crystal	space group	method	result	experimental value
barium thorate	I4/mmm	r²SCAN	volumetric mass density 7.49 g cm⁻³; energy relative to competing phases 41 meV/atom; cohesive energy per atom 6.90 eV per atom	BaThO3 (phase not stated): density 7.66 g/cm³ (given as specific gravity)
V2TeCl2	P63/mmc	r²SCAN	volumetric mass density 4.28 g cm⁻³; energy relative to competing phases 98 meV/atom; cohesive energy per atom 4.03 eV per atom	-
SnAg2Te2	P2/c	r²SCAN+rVV10	volumetric mass density 7.20 g cm⁻³; energy relative to competing phases 31 meV/atom; cohesive energy per atom 3.10 eV per atom	-
Rh6NaGe4	P-6m2	r²SCAN	volumetric mass density 9.21 g cm⁻³; energy relative to competing phases -21 meV/atom; cohesive energy per atom 5.00 eV per atom; DOS(E_F) 0.52 per eV per atom	-